DFT results

compound  space group  system  method  remark  result
alpha-Al2O3  R-3c  C substituting for O (CO)  r²SCAN with HSE06 band edges  an unsure finite-size correction; the host's gap may be too narrow  ε(+4/0) − Ev 2.75 eV; Ec − ε(+4/0) 5.36 eV
beta-Si3N4  -  As substituting for Si (AsSi)  G₀W₀@r²SCAN + r²SCAN relaxation energies  the host's gap may be too narrow; not converged with the cell's size; not checked against measurements  ε(+1/-1) − Ev 3.45 eV
InGaZnO4  P2/m  Li on Zn's site next to a vacancy of In, with its cations ordered, on the In site with 6 O neighbours at a mean 2.19 Å, net spin 2 μB at charge 0 and 1 μB at charge -1  r2SCAN meta-GGA  the same atoms are lower as another defect; this method missed its lab check  acceptor ionization energy (0/-1) 0.25 eV; Ec − ε(0/-1) 1.54 eV
4H-SiC  P63mc  F-vacancy pair (FC–VSi), lowest-energy structure taken separately for each charge  r2SCAN meta-GGA  its two charges lie on unlike sites or axes; not checked against measurements  ε(+1/0) − Ev 1.36 eV; rate of change with pressure of ET − EV for the (+1/0) level 3 meV/GPa; shift per unit pressure of the (+1/0) trap depth measured from the conduction band edge, EC − ET 0 meV/GPa
Ti on Mo's site beside O on S's site in free-standing monolayer 2H-MoS2  -  -  r²SCAN+rVV10 + SOC  such values missed their lab check  ε(-1/-2) − Ev 1.77 eV; Ec − ε(-1/-2) -0.04 eV; Fermi-level position of the -1/-2 charge-state transition, with the vacuum level as zero -4.35 eV
GaN (gallium nitride)  -  W substituting for Ga (WGa), total magnetization (μB): 1 for q = +2, 2 for q = +1  HISS  this method missed its lab check  ε(+2/+1) − Ev 2.13 eV; Ec − ε(+2/+1) 1.92 eV
β-Ga2O3  C2/m  Li substituting for Ga (LiGa), 4-fold O-coordinated Ga site, mean distance 1.84 Å, total magnetic moment 2 μB for q = 0 and 1 μB for q = -1  HSE06 hybrid DFT  -  acceptor ionization energy (0/-1) 1.35 eV; Ec − ε(0/-1) 2.86 eV
O adatom on a freestanding GaTe monolayer  -  -  dielectric-dependent range-separated hybrid r²SCAN  depends on the cell's size; the defect holds the carrier little better than the perfect sheet does; the same atoms are lower as another defect; such values missed their lab check  ε(+1/0) − Ev 0.08 eV; donor ionization energy (+1/0) 2.76 eV; Fermi-level position of the +1/0 charge-state transition, with the vacuum level as zero -6.01 eV